Computed values

When an O vacancy near the interface of amorphous Al2O3 on SnO(001) (1.1 Å into the amorphous Al2O3 from interface 1) is calculated with HSE06+D3(BJ) (remark: one site in one model; shallow levels aren't counted), the lowest-energy charge state over the entire SnO bandgap is 0.00 e.